Computed values

r2SCAN predicts that Co1 Ga1 Sn1 in Ima2 has a mean distance from Ga to its 15 nearest neighbours of 3.014 Å.